Task: estimate the rev-vdW-DF2 result for Al(N(CH3)2)2(CH3O) adsorbed on Al-terminated D023-ZrAl3(110).
Answer: d_min(Al_ads-Al_surf) 2.74 Å, closest Al(ads)–Zr(surf) contact 2.84 Å, closest N(ads)–Al(surf) contact 2.10 Å, closest O(ads)–Al(surf) contact 1.89 Å, d(Al–N) in the adsorbate 1.98 Å and d(C–N) in the adsorbate 1.48 Å